Ge9Sn (Imm2, orthorhombic) by r²SCAN (remark: doubtful) → density of states N(E) averaged over approximately EF ± 0.2 eV 0.008 states/eV per atom
HfMoN3Nb (Imm2, orthorhombic), P = 16 GPa by GGA-PBE → density of states N(E) averaged over approximately EF ± 0.2 eV 0.372 states/eV per atom
Ga2AsCl (Pmn21), +3.38% shear strain between [001] and [010] by rev-vdW-DF2 → density of states N(E) averaged over approximately EF ± 0.2 eV 0.055 states/eV per atom
S4TaW (P-6m2, hexagonal) by MS2 → density of states N(E) averaged over approximately EF ± 0.2 eV 0.381 states/eV per atom
TiGeSi (Fdd2), at 4.5 GPa by LDA → density of states N(E) averaged over approximately EF ± 0.2 eV 0.363 states/eV per atom
Al2Pd (Fm-3m, cubic) by TPSS → density of states N(E) averaged over approximately EF ± 0.2 eV 0.382 states/eV per atom, average Fermi velocity 10.68 10⁵ m/s
Ru2PtCoAl (I4mm) by r²SCAN → density of states N(E) averaged over approximately EF ± 0.2 eV 0.994 states/eV per atom, spin polarisation of the electronic states near the Fermi level -2.10 %, largest on-site spin moment 1.968 Bohr magnetons
Nb2PdSi4Ti (Pm, monoclinic) by rev-vdW-DF2 → density of states N(E) averaged over approximately EF ± 0.2 eV 0.436 states/eV per atom
PtAu (Pm-3m) by r²SCAN → density of states N(E) averaged over approximately EF ± 0.2 eV 0.689 states/eV per atom, average Fermi velocity 5.001 10⁵ m/s, energy per atom referenced to the CuPt-type structure 95.85 meV/atom
CrB4 (Immm) by optB86b-vdW → density of states N(E) averaged over approximately EF ± 0.2 eV 0.103 states/eV per atom
FeMnPt2 (I-4m2, tetragonal), -1.5% strain applied along the [001] axis by r2SCAN+rVV10 → density of states N(E) averaged over approximately EF ± 0.2 eV 0.505 states/eV per atom, average Fermi velocity 4.299 10⁵ m/s, spin polarisation of the electronic states near the Fermi level 42.65 %, largest on-site spin moment 3.905 Bohr magnetons
ZrTiPb2 (Pmma) by LAK → density of states N(E) averaged over approximately EF ± 0.2 eV 0.374 states/eV per atom